First-principles data

r²SCAN+rVV10 predicts that monoclinic BiAgGe2Se6 (C2/c) has a me* at 11° from the (100) plane normal of 0.26 m₀, an effective electron mass at 11° to the c direction of 0.40 m₀ and a conduction-band effective mass along b of 0.52 m₀. r²SCAN+U+rVV10 gives tetragonal N2H8VO8P2 (P4bm) an electron mass m* in the basal (ab) plane of 19 m₀. DFT-r2SCAN predicts that hexagonal MoLiCsO4 (P6_3) has an electron mass m* in the basal (ab) plane of 23 m₀ and an effective mass of electrons along the crystallographic c axis of 3.6 m₀. r²SCAN+rVV10 gives triclinic Na3VO2(HIO6)·5H2O (P-1) a me* at 15° from the ab-plane normal of 14 m₀.